Ge-substituted wurtzite Zn₀.₆₇Mg₀.₃₃O (cation-site fraction 2.08%) with compensating cation vacancies (cation-site fraction 2.08%), zero pressure, one Zn₃₀Mg₁₆GeO₄₈ SQS by DFT (PBEsol) (remark: not checked against measurements) → unit-cell edge length a 3.251 Å, c lattice parameter 5.173 Å
Fe(C₅H₅)₂ in solid form, molecular solid, space group: P21/c, formula units per primitive cell: 2 by r²SCAN-D4//rev-vdW-DF2 (remark: the same calculation in rev-vdW-DF2 missed its lab check on differences between like compounds; melting and decomposition are ignored; this method overstates metal-organics' vapor pressures, on average over tenfold) → log₁₀(P_sat/Pa) at 0 °C 1.5, log₁₀(P_sat/Pa) at 25 °C 2.5, log₁₀(P_sat/Pa) at 50 °C 3.4, log₁₀(P_sat/Pa) at 100 °C 4.8, sublimation point at 1 Torr 289 K
H-covered 2×2 GaN(0001) with adsorbed N adatoms, neutral S atom on N's site, 1.05 nm² slab cell by r²SCAN+rVV10 (remark: includes a rearrangement of the surface; the polar slab has an unscreened field) → Bader charge of the S atom (in an adatom's place) -0.50 e, Bader charge of the S atom (in the second atomic layer) -0.94 e
low quartz (SiO₂), Mg at the Si position (Mg_Si), spin-polarized, total moment 1 μB at charge state +1 and 0 μB at charge state 0 by HISS (remark: it has rearranged away from the named sites; the same atoms are lower as another defect; the carrier changes its orbital on the way; such barriers missed their lab check, and real ones can be far lower) → hole capture barrier from Marcus theory (initial charge state 0) 0.00 eV